DFT results

crystal & space group & system & method & result \\
\hline
IrNbTaTi & F-43m & -1% biaxial strain in the (001) plane & hybrid DFT (HSE06) & computed band gap 0.00 eV \\
As2Ca2CsRb & P4mm & - & MACE-MPA-0 (machine-learned potential) & bulk modulus 22 GPa \\